First-principles data

[r²SCAN] CuPdLa2Ge2 (P-6m2), at a pressure of 1.5 GPa: ΔV/V0 = -1.706 %
[r2SCAN+rVV10] 3R graphite (carbon), at a pressure of 2 GPa: ΔV/V0 = -3.808 %
[r²SCAN] Pb2Ru (I4/mcm), at a pressure of 4.5 GPa: ΔV/V0 = -3.913 %
[r2SCAN+rVV10] ZrWS2Te2 (P3m1), at 6 GPa: ΔV/V0 = -10.34 %
[r²SCAN] Sn3Si7 (I-4m2), at a pressure of 1 GPa: ΔV/V0 = -1.301 %
[r²SCAN] GaB2P2Sb (P3m1), at 10 GPa: ΔV/V0 = -7.521 %
[r²SCAN] GaHf2Sb3 (P-4m2), at a pressure of 1.5 GPa: ΔV/V0 = -1.435 %
[r²SCAN] CsZn4BiAs2 (P4/mmm), at 0.5 GPa: ΔV/V0 = -1.459 %
[r²SCAN] Al3BN2P2 (P-4m2), at a pressure of 8 GPa: ΔV/V0 = -4.541 %
[r²SCAN] Al2GaInN4 (P-42m), at a pressure of 10 GPa: ΔV/V0 = -4.696 %
[HSE06] HgCd4Se5 (R3m), at a pressure of 8 GPa: ΔV/V0 = -11.34 %
[r²SCAN] Be2SSe (P-4m2), at a pressure of 1.5 GPa: ΔV/V0 = -1.633 %
[r²SCAN] CuAu-ordered AlGaN2, at a pressure of 5 GPa: ΔV/V0 = -2.326 %
[r²SCAN] wurtzite gallium phosphide (P63mc), at a pressure of 0.5 GPa: ΔV/V0 = -0.563 %
[r²SCAN] Sc2InN3 (P-3m1), at 4 GPa: ΔV/V0 = -1.873 %
[HSE06+D3] XeF2 (I4/mmm), at 4 GPa: ΔV/V0 = -20.54 %